## La$_{3}$Si$_{2}$(11$\bar{2}$0) in R$\bar{3}$, no. 148
r²SCAN results
work function: 2.50 eV

## Sc$_{2}$Rh$_{3}$Ga$_{9}$(010) in C2/c, no. 15
r²SCAN results
work function: 3.84 eV

## CaYGa$_{4}$(10$\bar{1}$2) in P6/mmm, no. 191
r²SCAN results
work function: 3.93 eV

## Pd2Ag4Sn in Cmmm, (171) surface
r2SCAN+rVV10 results
work function: 4.60 eV

## Ru2Ir3B3 in P63/mmc, (10-10) surface
r²SCAN results
work function: 5.11 eV

## ThCr2Si2-type BaPd$_{2}$As$_{2}$(105)
r²SCAN results
work function: 3.04 eV

## ScGe$_{2}$ (scandium digermanide) in Cmcm, no. 63, (101) surface
LDA results
work function: 4.16 eV

## Sm4Re3Al5 in C2221, (010) surface
r²SCAN results
work function: 3.87 eV

## IrPtB(011) in Pnma, no. 62
r2SCAN+rVV10 results
work function: 5.41 eV

## MoN$_{2}$ (molybdenum dinitride) in R$\bar{3}$m, no. 166, (10$\bar{1}$7) surface
r2SCAN+rVV10 results
work function: 6.06 eV

## Fe$_{2}$CoPt(102) in P4/mmm, no. 123
r²SCAN results
work function: 4.84 eV

## Zr$_{4}$C$_{3}$As(0001) in P6$_{3}$/mmc, no. 194
r²SCAN results
work function: 5.59 eV

## Ti$_{20}$PtCu$_{16}$P$_{24}$Te$_{8}$(0001) in P$\bar{3}$m1, no. 164
r²SCAN results
work function: 4.83 eV

## Ta$_{7}$N$_{9}$(10$\bar{1}$2) in P321, no. 150
r²SCAN results
work function: 3.96 eV

## Zr$_{2}$Mo$_{3}$C$_{5}$(010) in Cmcm, no. 63
r²SCAN results
work function: 3.72 eV

## Li$_{2}$InTe$_{2}$(01$\bar{1}$2) in P$\bar{3}$m1, no. 164
r²SCAN results
work function: 4.53 eV

## Sr2MgPt2 in Immm, (011) surface
r²SCAN results
work function: 2.58 eV

## MnCoAs2 in P-3m1, (02-21) surface
r²SCAN results
work function: 4.88 eV

## MnRhP(20$\bar{2}$1) in P$\bar{6}$2m, no. 189
r²SCAN results
work function: 4.47 eV

## Cs$_{3}$Sc$_{8}$Zr$_{4}$O$_{8}$N$_{8}$(0001) in P321, no. 150
r2SCAN+rVV10 results
work function: 2.20 eV

## La$_{2}$SnSb$_{2}$Te$_{3}$(001) in P4/nmm, no. 129
r2SCAN+rVV10 results
work function: 4.54 eV

## TiPt$_{5}$Si(001) in P4/mmm, no. 123
r²SCAN results
work function: 5.26 eV

## Nb$_{5}$WOs$_{2}$(112) in P$\bar{4}$m2, no. 115
r²SCAN results
work function: 4.00 eV

## MgPtAu$_{4}$Sc$_{2}$O$_{8}$(22$\bar{1}$) in C2/m, no. 12
r²SCAN results
work function: 5.16 eV